| Formula | Space group | Functional | Remark | Formation energy [eV/atom] | lab value |
|---|---|---|---|---|---|
| monoclinic Mg₂MnAs₂O₈ | P2₁/c | PBE+U | - | -2.30 | - |
| trigonal AgBaGaF₆ | P312 | PET-MAD-S 1.6 (machine-learned potential) | - | -2.97 | - |
| orthorhombic YGdCuO₄ | Cmcm | MACE-MPA-0 (machine-learned potential) | - | -2.80 | - |
| monoclinic MgZnSi₂O₆ | C2/c | SevenNet-l3i5 (machine-learned potential) | - | -2.52 | - |
| NaAgS | I4/mmm | DFT (r2SCAN) | - | -0.72 | - |
| Pt8GeSi7 | Pm | DFT-PBEsol | - | -0.71 | - |
| HgCuH2O2 | P-4m2 | DFT (LDA) | doubtful: it includes the strain energy of another functional's geometry | -0.46 | - |
| tetragonal TiAl₂ | I4/mmm | DFT-PBE | - | -0.25 | - |
| rhombohedral Au₃AsSe₃ | R3c | DFT-PBEsol | - | 0.00 | - |
| tetragonal ZrS₂ | I4₁/amd | PET-OMat-S (machine-learned potential) | doubtful: it includes the strain energy of another functional's geometry | -1.45 | ZrS2 (hexagonal, P-3m1): formation enthalpy -577.4 kJ/mol (298 K) |
| monoclinic RuCoSi₂ | P2₁ | MACE-MPA-0 (machine-learned potential) | - | -0.62 | - |
| trigonal WCoSi | P3₁12 | DFT-PBEsol | - | -0.13 | - |
| HfPtS4 | P2/m | PET-OMat-S (machine-learned potential) | doubtful: it includes the strain energy of another functional's geometry | -0.89 | - |
| Pb2Zr2N3Br3 | Pmm2 | DFT-PBE | - | -0.51 | - |
| tetragonal Sr₃HfTi₂O₉ | P4/mmm | MACE-MPA-0+D3(BJ) (machine-learned potential) | - | -3.45 | - |
| cubic TiS | F4̄3m | PW91 | doubtful: it includes the strain energy of another functional's geometry | -1.01 | TiS (P63/mmc): formation enthalpy -1.41 eV/atom (298 K) |